Computed values

With HSE06 ΔSCF on r²SCAN+rVV10 geometries, we obtain for a Cl atom (in Cl2MoO2; bonded to Mo; accepting an H bond from O; one of 2 alike) of reacted MoO2Cl2 (inserted into a surface Si-Si bond) on Si(100)-2×1 surface saturated with H–Si–Si–OH dimers, all oriented the same way within a row (surface coverage 0.85 nm⁻²) (remark: its lab check passed, but had no case like this; other products may be lower; less sure, as electrons probably drifted into a level that the hole pulls down) a core-level Cl 2p3/2 binding energy (from the vacuum level of the adsorbate-free surface, calibrated to one measured line) of 203.05 eV. Calculations on Y-Nb co-doped m-ZrO2 (P21/c), 6.25 cat% Y and 6.25 cat% Nb (εxx = εyy = -2% referred to the polar phase's (001) plane, this phase's own lowest-energy orientation, one SQS realization, Zr28Y2Nb2O64) with DFT (PBEsol) (remark: not checked against measurements) yield an energy relative to the polar Pca21 film of -35.9 meV per formula unit. With B3LYP-D4/C-PCM, we obtain for the first transition state in the aqueous cleavage of the Si-Si bond of Si(SiH3)(CH3)(OH)-SiH3 (a cluster model of silicon with carbon) by F⁻ (3 further explicit waters, etchant at 1 mol/L, associative path; at this point: Si-F forms) a Si-Si distance (bond to the leaving group) of 2.348 Å, a magnitude of the imaginary frequency of 123 cm-1, a Si-F distance (forming bond) of 2.117 Å and an angle between the forming bond and the bond to the leaving group of 78 degrees. With r²SCAN on r²SCAN+rVV10 geometries, we obtain for a surface Si atom (bonded to 3 O, and to O of the adsorbate; 3.0 Å below the adsorbate-free surface's top heavy atom) beside reacted butanal (inserted into a surface Si-O bond) on dried amorphous SiO2, with strained, exposed Si and 1.4 free OH per nm² (coverage 0.69 per nm²) (remark: one small patch, and a learned potential made the glass; the surface is metastable, as it has a lower form; other products may be lower) a Bader charge of Si (ground state) of 3.23 e and a Bader charge of Si (with the core hole, counting its charge) of 3.48 e. Calculations on a hydrogen interstitial in monoclinic ZrO2 (No. 14) (charge 0, spin 1/2, about C1 symmetry, nucleus: Zr with 7 O at 2.05 to 2.30 Å, 5.71 Å from the atom with the most spin) with HSE06 hybrid DFT (remark: hardly checked against measurements for such a metal; this charge is never the stable one; the orbital term is left out, and may be large; the isotropic part lacks core polarization) yield an axial ⁹¹Zr hyperfine coupling b (A∥ = a + 2b) of 0.39 MHz. With PBE0-D3(BJ), we obtain for the gas-phase reaction ZnH(NEt2) → Zn(NEt2) + H a Zn-H distance to the leaving ligand in the reactant of 1.505 Å, a total Wiberg-Mayer bond order to the leaving ligand of 0.63, a relaxed force constant of the bond that breaks of 236 N/m, a Bader charge on the leaving ligand in the reactant of -0.33 e and an electronic dissociation energy to unrelaxed fragments of 347 kJ/mol. Calculations on an In atom (bonded to 5 O at 2.05 to 2.19 Å) in In-Ga-O in the amorphous phase (In:Ga at. ratio 3:1) (defect-free, melt-quenched sample 3) with HSE06 on r²SCAN geometries (remark: such values missed their lab check, which had only other elements; a learned potential made the glass) yield a quadrupole coupling C_Q of ¹¹⁵In of 282 MHz. With PBE0-D3(BJ), we obtain for gaseous Ta(SiCl3)Cl4 a Ta-Si distance (centre to ligand) of 2.644 Å, a shortest Ta-Cl distance (centre to ligand) of 2.244 Å, a longest Ta-Cl distance (centre to ligand) of 2.286 Å, an intrinsic atomic orbital charge on the central Ta of 1.13 e and a Bader charge on the central Ta of 2.29 e. With r2SCAN meta-GGA, we obtain for an In atom (bonded to 5 O; 2.72 Å from the defect) at interstitial H (charge +1; as a hydroxyl; nearest metals In at 2.5 Å, In at 2.6 Å, In at 2.7 Å, In at 2.9 Å and In at 3.0 Å) in In-Zn-O in the amorphous phase (In:Zn at. ratio 5:1) (remark: such values missed their lab check, which had only other elements; a learned potential made the glass) a quadrupole coupling C_Q of ¹¹⁵In of 237 MHz and a field-gradient asymmetry η of 0.72. Calculations on chlorine substituting for oxygen in amorphous InGaZnO4 generated with a cooling rate of 270 K/ps (O site, first shell in the undefected cell: 2 Zn at 1.87, 1.98 Å + 2 In at 2.08, 2.22 Å) with HSE06 (relaxed in HSE06) (remark: a learned potential made the glass; not checked against measurements; one site in one model; includes a lasting rearrangement of the glass) yield a reaction energy of filling the O vacancy (negative if favourable) (from ½Cl2, charge 0 when empty and +1 when filled, Fermi level at the conduction band minimum) of -2.00 eV and a reaction energy of filling the O vacancy (negative if favourable) (from ½Cl2, charge +2 when empty and +1 when filled, Fermi level at the conduction band minimum) of -2.75 eV. With ωB97X-D3(BJ), we obtain for gaseous Ru(MeCp)(NH2) (name: amido(methylcyclopentadienyl)ruthenium) a zero-point energy of 3.771 eV. Calculations on the gas-phase reaction CoCp(C2H4)(CO) → CoCp(CO) + C2H4 with a collision-limit estimate on ωB97M-V//PBE0-D3(BJ) (remark: not checked against measurements; unsure, as CCSD(T) disagrees) yield a log10 of an upper bound on the high-pressure rate constant in s⁻¹ (200 °C) of 10.3, a log10 of an upper bound on the high-pressure rate constant in s⁻¹ (300 °C) of 11.9 and a log10 of an upper bound on the high-pressure rate constant in s⁻¹ (400 °C) of 13.0. With ωB97M-V/SMD//B3LYP-D4, we obtain for the aqueous cleavage of the Si-N bond of Si(OH)3-NH2 (a cluster model of silicon nitride) by OH⁻ (1 further explicit water, etchant at 1 mol/L, associative path) (remark: this method missed its lab check; with so few waters the separated reactants lie too high, so the etchant seems too reactive) an electronic energy of the third intermediate relative to the separated reactants (adduct) of -73.4 kJ/mol, an electronic energy of the fourth transition state relative to the separated reactants (Si-N breaks) of -68.1 kJ/mol and an electronic energy of the product complex relative to the separated reactants of -118.9 kJ/mol. With ωB97M-V/SMD//B3LYP-D4, we obtain for aqueous silicon–hydrogen bond oxidation in the SiH(SiH3)2–H cluster model of Si with H2SO5 as the oxidizer (3 more explicit waters, c(etchant) = 1 mol/L, etchant preassembled, oxidation in one step) (remark: this method missed its lab check; the change with temperature is unreliable; B3LYP-D4 and ωB97M-V disagree, so the saddle may be misplaced; probably too high, as this functional overestimates saddles with a long O-O bond) a Gibbs energy barrier at 80 °C (largest rise from the reactants or any minimum reached first) of 153.9 kJ/mol, a log10 of the Eyring rate per bond in s⁻¹ (80 °C, 1 mol/L of preassociated etchant) of -9.9, a Gibbs energy barrier at 130 °C (largest rise from the reactants or any minimum reached first) of 162.1 kJ/mol and a log10 of the Eyring rate per bond in s⁻¹ (130 °C, 1 mol/L of preassociated etchant) of -8.1. Calculations on a surface Si atom (bonded to Ti and 2 Si, and to F and N of the adsorbate; 0.7 Å above the adsorbate-free surface's top heavy atom) beside reacted NF3 (split into N (on Si and Ti), F (on Si) and 2 × F (on Ti)) on bare C54-phase TiSi2(001) (surface coverage 0.64 nm⁻²) with r²SCAN+rVV10 (remark: the thin slab distorts; the surface is metastable, as it has a lower form; other products may be lower) yield a bond length Si-Ti of 2.55 Å, a shortest bond length Si-Si of 2.59 Å, a longest bond length Si-Si of 2.61 Å, a bond length Si-F (to the adsorbate) of 1.60 Å and a bond length Si-N (to the adsorbate) of 1.74 Å. Calculations on a layer of Br adatoms on Si-terminated ZrSi2(021) (lattice parameters c < a < b) (slab cell with a surface area of 0.92 nm²) with rev-vdW-DF2 yield a work function (7.6 per nm²) of 5.23 eV, a mean Bader charge per adsorbate (7.6 per nm²) of -0.55 e, a work function (8.7 per nm²) of 5.54 eV, a mean Bader charge per adsorbate (8.7 per nm²) of -0.53 e, a work function (9.8 per nm²) of 5.61 eV and a mean Bader charge per adsorbate (9.8 per nm²) of -0.53 e. With transition-state theory on r²SCAN+rVV10, we obtain for the reaction Al-O + H2S → Al-SH + H-O of one molecule with one Al-O bond in amorphous Al2O3 (at one 1.75 Å bond picked as typical, with the attacked Al bonded to 4 O, and the leaving O to 3 Al at angles of 123° and 132° to the bond) (remark: not checked against measurements; a learned potential made the glass; other bonds change too; the search is unsure in glasses with a metal; includes the molecule's move from another atom, where it may react more easily; the attacked bond doesn't fully break; no tunnelling or back reaction) a log10 of the rate constant in s⁻¹ (once the molecule is beside the bond, 400 °C) of -1.2 and a log10 of the rate constant in s⁻¹ (once the molecule is beside the bond, 900 °C) of 5.0. With ωB97M-V//r²SCAN+rVV10, we obtain for the etch step ClF3(g) → ClF (near the surface, with no covalent bond to it) + F (on 1 Hf and 1 O) + F (on 2 Hf) (ClF3 breaking its Cl-F bond) on clean (001) facet of m-HfO2 (1.06 nm² slab cell) (remark: not checked against measurements; the surface is metastable, as it has a lower form) a reaction energy (from the separated reactants to the product) of -2.86 eV. Calculations on the reaction [C4H12NSi]H* + HfCl4 → [C4H12NSi]HfCl3* + HCl at a full inhibitor layer of bis(dimethylamino)dimethylsilane (bound by SiMe2(NMe2)2 + 2 H* → SiC4H13N* + C2H7N; 2.0 per nm²) on amorphous WO3 with 4.1 OH per nm² (a model of tungsten's native oxide) (1.46 nm² cell) with ωB97M-V//r²SCAN+rVV10 (remark: not checked against measurements; a product has no bond to the surface, and might desorb; one patch of a glass that a learned potential made; other bonds change too; the reference layer relaxed to a lower form) yield a reaction energy (from the separated reactants to the separated products) of 0.40 eV. With rev-vdW-DF2, we obtain for Ir(MeCp)(cod) adsorbed on Ir(111) precovered with 1.2 (MeCp) per nm² (1.61 nm² cell, cod: 1,5-cyclooctadiene) a net Bader charge on the adsorbate of 0.04 e, a work function change on adsorption of -0.30 eV and a highest harmonic wavenumber of the adsorbate of 3145 cm-1. Calculations on the gas-phase dissociation Ge(OH)(OiPr)⁻ → Ge(OiPr) + OH⁻ with ωB97M-V//ωB97X-D3(BJ) (remark: not checked against measurements) yield a dissociation energy at 0 K of 2.94 eV. With r²SCAN+rVV10, we obtain for the reaction MoCl5 → MoCl4* + Cl* at a full inhibitor layer of trimethylamine (bound by NMe3 → C3H8N* + ½ H2; 3.4 per nm²), less one molecule per cell, on bare (110) face of tungsten (in-plane cell area 1.48 nm²) (remark: not checked against measurements; other bonds change too) a reaction energy (from the separated reactants to the adsorbed products) of -5.76 eV. Calculations on an N atom (bonded to 3 H, and to Si of the surface) of intact adsorbed NH3 on clean NiSi(010) (Pnma setting, b the shortest axis) (surface coverage 0.89 nm⁻²) with r²SCAN ΔSCF on r²SCAN+rVV10 geometries (remark: its lab check passed, but had no case like this; the thin slab distorts; the surface is metastable, as it has a lower form) yield a core-level N 1s binding energy (from the Fermi level, calibrated to one measured line) of 401.23 eV. Calculations on a molybdenum vacancy in molybdenite (MoS2) (No. 194) (spin magnetic moments of 0 and 1 μB in charge states 0 and -1, respectively) with HISS (remark: the spin is unsure; may be a broken-symmetry spin state; this method missed its lab check) yield a transition level above valence band (0/-1) of 0.19 eV and a transition level below conduction band (0/-1) of 1.14 eV.